Computed values

PBE+D3(BJ) predicts that a two-dimensional (2D) nanosheet of tetradymite-type Sb2SeTe2 (thickness of 2 layers) has an ionization potential of 4.71 eV. GFN1-xTB (tight binding) gives the neutral Va_Si defect (next to 4 Si) in CSi3 (space group P-4m2) (32 atoms per supercell) a mean density of states in a window of roughly ±0.4 eV centred on E_F of 0.080 states/eV per atom.